First-principles data

According to DFT-r2SCAN, CaLaAuIn (space group F-43m) has an elastic modulus c11 of 65.9 GPa, an elastic modulus c12 of 48.3 GPa and an elastic modulus c44 of 27.3 GPa. At the DFT-r2SCAN level, CaMgAgAu (space group F-43m) shows an elastic modulus c11 of 81.1 GPa, an elastic modulus c12 of 50.1 GPa and an elastic modulus c44 of 13.3 GPa. According to DFT-r2SCAN, Zr8Sn (space group No. 139) has an elastic modulus c11 of 152 GPa, an elastic modulus c12 of 66.8 GPa, an elastic modulus c13 of 79.9 GPa, an elastic modulus c33 of 123 GPa, an elastic modulus c44 of 63.9 GPa and an elastic modulus c66 of 25.8 GPa. At the DFT-r2SCAN level, K2Ca3Si3O10 (space group No. 2) shows an elastic modulus c11 of 164 GPa, an elastic modulus c12 of 45.0 GPa, an elastic modulus c13 of 41.2 GPa, an elastic modulus c22 of 146 GPa, an elastic modulus c23 of 29.3 GPa and an elastic modulus c33 of 104 GPa.